Calculations on AlNaGe [#129] with GGA-PBEsol yield a heat of formation of -0.19 eV per atom. With PET-OMat-S (machine-learned potential), we obtain for ZnAg₃ [#166] a heat of formation of -0.03 eV per atom. Calculations on Ga₇P₄Sb₃ [#8] (ordering with Cm symmetry, 33% of pairs unlike) with SCAN (remark: doubtful: it includes the strain energy of another functional's geometry) yield a heat of formation of -0.27 eV per atom. Calculations on Ag₂CoRu [#225] with GGA-PBEsol (remark: doubtful: it includes the strain energy of another functional's geometry) yield a heat of formation of 0.77 eV per atom. With GGA-PBE, we obtain for Ta2Se5 [I4/mmm] a heat of formation of -0.27 eV per atom. Calculations on VSSe [#156] with r2SCAN+rVV10 (remark: doubtful: it includes the strain energy of another functional's geometry) yield a heat of formation of -0.94 eV per atom. With GGA-PBE, we obtain for NaNbO3 [Pm-3m] a heat of formation of -2.53 eV per atom. Experiment gives NaNbO3 (orthorhombic, Pbcm) a formation enthalpy of -1287 kJ/mol (298 K). With PW91, we obtain for SnSi₅C₆ [#156] (remark: doubtful: it includes the strain energy of another functional's geometry) a heat of formation of 0.00 eV per atom.